First-principles data

AgSrSeCl in P4/nmm, #129; PET-OMAD-S (machine-learned potential) (remark: without LO-TO splitting); highest Γ-point phonon frequency: 253 cm^-1
Mo5Al in Cmmm; GGA-PBEsol; elastic-constant Debye temperature T_D: 408.9 K